Computed values

SrSnV2O8 [P-3m1] by r²SCAN -> volume 15.4 Å³ per atom
ScCoBC [P4/nmm] by r²SCAN -> largest spin moment within a sphere 1.34 μB
SrV2(P2O7)2 [P-1] by r2SCAN+U -> bulk modulus 73 GPa
Sc2NiZn16 [R3m] by r²SCAN -> wavelength (dip in reflectance) 500 nm, reflectance (dip in reflectance) 53 %
ThCF [C2/m] by r²SCAN -> elastic constant (C44) 63.9 GPa, elastic constant (C55) 41.8 GPa, elastic constant (C66) 61.1 GPa, elastic constant (C15) 22.2 GPa, elastic constant (C25) 17.0 GPa, elastic constant (C35) 13.2 GPa
FeRh3Ir [P21/m] by r²SCAN -> nearest neighbours (Fe–Ir) 2.64 Å, nearest neighbours (Fe–Rh) 2.65 Å, nearest neighbours (Rh–Rh) 2.65 Å
BiRuO4 [C2/c] by r²SCAN -> mean Bader basin volume (Bi) 17.8 Å³, mean Bader basin volume (Ru) 9.8 Å³, mean Bader basin volume (O) 11.7 Å³
Ag2IrF6 [C2/m] by HSE06 -> theoretical least direct gap 1.86 eV